Computed values

We ran r²SCAN0 on double perovskite TaAlSr2O6 in Fm-3m (+1.5% biaxial (110) strain at constant perpendicular cell length) and found that its theoretical band gap is 6.12 eV.